Simulation summary

## AlAs2In5P4 [#6], Hg_Al center, substituted fraction x = 1/4
HSE06 hybrid DFT results
calculated widest gap near the Fermi level: 1.165 eV
calculated gap between filled and empty levels: 0.000 eV